DFT results

Within r2SCAN+rVV10, ZrSeS (R3m, No. 160) (superlattice period 4 + 4) is found to have a density of 4.563 g/cm³, a mean distance to the nearest neighbour of 2.619 Å, a lattice constant a of 3.735 Å, a lattice constant c of 73.13 Å, a mean distance from S to its 3 nearest neighbours of 2.571 Å and a mean distance from Se to its 3 nearest neighbours of 2.689 Å.
Hf$_2$Ti$_2$Fe$_3$Ir (P4mm, No. 99) (superlattice period 2 + 2) was studied in GGA-PBEsol, where its density equals 11.92 g/cm³, its mean distance to the nearest neighbour equals 2.599 Å, its lattice constant a equals 3.021 Å, its lattice constant c equals 12.41 Å, its mean distance from Ti to its 13 nearest neighbours equals 2.739 Å and its mean distance from Hf to its 13 nearest neighbours equals 2.826 Å.